Compound  Space group  Theory  Formation enthalpy [eV atom⁻¹]
Pt<sub>6</sub>Sc<sub>4</sub>TiV  C2/m, #12  PET-OMat-S (machine-learned potential)  -0.98